DFT results

Calculations on ScBr$_3$/ScSi(010) (Sc/Si-terminated, axis convention c < a < b) with RPBE//rev-vdW-DF2 (remark: the same calculation in rev-vdW-DF2 missed its lab check; the program warned about an electronic state) yield a chemisorption or physisorption energy (negative if bound) of -2.83 eV and a formation energy (reference species: Sc(s), HBr(g), H$_2$(g)) of -7.29 eV.